Simulation summary

[GGA-PBEsol] Ti2NbC2 (C2/c, monoclinic): computed band gap = 0.0 eV
[G0W0 with spin-orbit coupling] AlSiTe (R-3m, rhombohedral): computed band gap = 1.8 eV
[HSE] Ca2Fe2O5 (Ima2): computed band gap = 3.3 eV
[r²SCAN] Co6Sn2B (Fm-3m, cubic): computed band gap = 0.0 eV